DFT results

Crystal & Case & Theory & Remark & Result \\
\hline
single Mo adatom at an A step (with a square microfacet) of fcc Co(111) & - & transition-state theory on r²SCAN+rVV10 with RPBE's prefactor & this method missed its lab check on barriers; the adatom is metastable, as it's lower once it enters or rearranges the surface; functionals disagree on its spin & step-edge diffusion hop rate per path along the lower side of the step at 25 °C 2.7e+08 s⁻¹; step-edge diffusion hop rate per path along the lower side of the step at 100 °C 1.7e+09 s⁻¹; step-edge diffusion hop rate per path along the lower side of the step at 250 °C 1.4e+10 s⁻¹; step-edge diffusion hop rate per path along the lower side of the step at 400 °C 4.4e+10 s⁻¹ \\
amorphous In-Zn oxide (In:Zn = 2:1) & In atom (neighbours O at 2.10, 2.13, 2.14, 2.14 and 2.15 Å; nearest metal Zn at 3.07 Å; 4.04 Å from the defect) at an O vacancy with one H 2.6 Å away (charge 0; as H on metal; the missing O was bonded to 3 In and 1 Zn; the metals nearest to the vacant site are In at 1.8 Å, Zn at 1.9 Å, In at 2.2 Å, In at 2.7 Å and In at 3.4 Å) & LAK on r²SCAN geometries & a learned potential made the glass; the structure isn't a minimum in HSE06; it may ionize in a larger cell; this form is never the stable one in HSE06 & s-channel spin population in the atom's projector augmented-wave sphere 0.002 electrons; α minus β p-electron population in the atom's PAW sphere -0.001 electrons; atomic d spin population ρ$_d$ within the PAW radius 0.000 electrons \\